Calculated properties

* Mg8Ir2MnCu (P422, no. 89): AM05 (remark: not the ground state; doubtful: it includes the strain energy of another functional's geometry) E_mix (ref. Mg4IrCu and Mg4IrMn, both I422) 0.705 meV per atom